First-principles data

formula  space group  case  lab value  functional  remark  result
CoH6KRb2  Fm-3m  v_H^{×}, supercell size: 40 atoms  -  DD-r2SCANH  -  computed widest gap near the Fermi level 4.435 eV; computed gap between filled and empty levels 4.435 eV; net spin moment of the cell 1 μB; largest spin moment on one atom 0.799 μB
HfO6PbSr2  P21/c  N_O (site 2 of 3), site fraction 1/24  -  DFT-HSE06  -  computed widest gap near the Fermi level 2.397 eV; computed gap between filled and empty levels 2.397 eV; net spin moment of the cell 1 μB; largest spin moment on one atom 0.751 μB
high-pressure clinoenstatite (magnesium metasilicate)  C2/c  Ag_Si, site fraction 1/8  undoped MgSiO3 (enstatite, Pbca): band gap 8.8 eV (300 K, normal-incidence specular reflectance)  DD-RSH-CAM  doubtful  computed widest gap near the Fermi level 4.452 eV
scandium orthoaluminate perovskite  Pnma  Se_Al, site fraction 1/8  -  DFT-r2SCAN  doubtful  computed widest gap near the Fermi level 1.698 eV
As2Ge2Te5  P-3m1  Bi_As, site fraction 1/8  -  DFT-HSE06  -  computed widest gap near the Fermi level 0.534 eV; computed gap between filled and empty levels 0.534 eV
sinoite (disilicon dinitride oxide)  -  Co_Si, site fraction 1/16  -  HISS  doubtful  computed widest gap near the Fermi level 2.355 eV
RuGa2  Fddd  Re substituting for Ru, 1 in 16  undoped RuGa2 (Fddd): optical gap 0.85 eV (298 K)  DFT-HSE06  -  computed widest gap near the Fermi level 0.574 eV; computed gap between filled and empty levels 0.000 eV
AlBrI2  Cm  -  -  r2SCAN+D3(BJ)  -  computed widest gap near the Fermi level 2.883 eV; computed gap between filled and empty levels 2.883 eV